Computed values

trigonal Ni2 Pd1 (space group P-3m1)
functional: hybrid DFT (HSE06)
density of states within about 0.2 eV of the Fermi level: 0.310 states/eV per atom
spin polarisation near the Fermi level: -27.90 %
largest spin moment on one atom: 1.213 μB

trigonal Pd1 Pt2 Te6 (space group P-31m)
functional: DFT (r2SCAN)
density of states within about 0.2 eV of the Fermi level: 0.342 states/eV per atom

tetragonal Ge1 La1 Ni2 Sb1(110) surface (space group P4/nmm), 6.4 Å thick
functional: DFT (r2SCAN)
density of states within about 0.2 eV of the Fermi level: 0.826 states/eV per atom

Au1 Pt2 Sn4, film, in (0001) orientation,, ≈9-Å-thick layer with the outermost Sn substituted by Si, indices in the ordered crystal's lattice basis
functional: MVS
remark: doubtful
density of states within about 0.2 eV of the Fermi level: 0.489 states/eV per atom

Au4In2Sb (space group R-3m)
functional: OFR2
density of states within about 0.2 eV of the Fermi level: 0.414 states/eV per atom

tetragonal B2 Fe2 Gd1(100) surface (space group I4/mmm), 7.2 Å thick
functional: vdW-DF-cx+U
density of states within about 0.2 eV of the Fermi level: 0.660 states/eV per atom
spin polarisation near the Fermi level: -28.74 %
largest spin moment on one atom: 6.900 μB

Cu2In (space group Cmcm)
functional: hybrid DFT (HSE06)
density of states within about 0.2 eV of the Fermi level: 0.229 states/eV per atom

hexagonal Mg3 Y1 Zn3(0001) surface (space group P6_3/m), 9.1 Å thick
functional: r2SCAN+D3(BJ)-ATM
remark: doubtful
density of states within about 0.2 eV of the Fermi level: 0.645 states/eV per atom

cubic Sn1 Zr3(111) surface (space group Pm-3m), 10.2 Å thick
functional: DFT (r2SCAN)
density of states within about 0.2 eV of the Fermi level: 1.086 states/eV per atom

ZrTaIr2 (space group P4/mmm)
functional: hybrid DFT (HSE06)
density of states within about 0.2 eV of the Fermi level: 0.573 states/eV per atom
mean Fermi velocity: 4.646 10⁵ m/s

monoclinic C3 Cr2 Hf2(001) surface (space group C2/m), 14.5 Å thick
functional: DFT (r2SCAN)
remark: doubtful
density of states within about 0.2 eV of the Fermi level: 0.325 states/eV per atom
spin polarisation near the Fermi level: 8.02 %
largest spin moment on one atom: 2.210 μB

tetragonal Ir1 O2(101) surface (space group P4_2/mnm), 12.9 Å thick
functional: DFT (r2SCAN)
density of states within about 0.2 eV of the Fermi level: 0.510 states/eV per atom

AgCu2Zn3 (space group P4/mmm), (110) surface, 6.0 Å film
functional: N12
remark: doubtful
density of states within about 0.2 eV of the Fermi level: 0.322 states/eV per atom

PdIn2, (111) film, about 7 Å thick, with Al for the outermost In
functional: OFR2
remark: doubtful
density of states within about 0.2 eV of the Fermi level: 0.418 states/eV per atom

CoNiZnGe (space group F-43m), (110) surface, 4.0 Å film
functional: HSE12s
density of states within about 0.2 eV of the Fermi level: 0.309 states/eV per atom
spin polarisation near the Fermi level: 5.11 %
largest spin moment on one atom: 1.995 μB

tetragonal Ba1 La3(110) surface (space group P4/mmm), 13.1 Å thick
functional: DFT (r2SCAN)
density of states within about 0.2 eV of the Fermi level: 1.713 states/eV per atom